Q: What does HSE give for the (001) surface plane of Ni₂PtCo₂ (C2/m) (t_film = 8.1 Å) (remark: doubtful: the run may have ended in a false, metastable or unconverged electronic or spin state)?
A: The electronic density of states near the Fermi level (within about 0.2 eV) is 0.204 states/eV per atom, the spin polarization P close to the Fermi level is 20.43 % and the highest spin magnetic moment among all atomic sites is 2.516 μB.

Task: estimate the GGA-PBEsol result for CuAgB2S4 (I-4).
Answer: polycrystalline longitudinal sound velocity 6.261 km s⁻¹, transverse wave speed cT in a polycrystalline solid 3.204 km s⁻¹ and Debye temperature from elastic constants 435.8 K

Task: estimate the SCAN+rVV10 result for SnCs₂Br₄I₂ (I4/mmm) (remark: doubtful).
Answer: hole effective mass (harmonic mean over directions) 1.127 m_e

Task: estimate the HSEsol result for S(O) in CrTiSr₂O₆ (Fm3̄m) (1 in every 24 substituted).
Answer: M_tot per cell 8 μB and highest spin magnetic moment among all atomic sites 1.780 μB

Q: What does r²SCAN give for the (101̄0) surface plane of CoTi₆Se₂ (P6̄2m) (t_film = 17.8 Å)?
A: The surface formation energy is 1.31 J m-2.

Task: estimate the HSE12 result for the (10-11) surface of Fe3Ga2 (R-3m) (10.1 Å film).
Answer: calculated VBM–CBM gap 0.00 eV

Task: estimate the sX-LDA result for ZnPtHfMg (F4̄3m).
Answer: electronic density of states near the Fermi level (within about 0.4 eV) 0.410 states/eV per atom

Q: What does optB88-vdW give for Sb(Se) (next to 3 Hf) in TiHf₃Se₆Te₂ (P2/m) (1 in every 24 substituted) (remark: doubtful: it includes the strain energy of another functional's geometry)?
A: The ΔE_sub is 2.45 eV.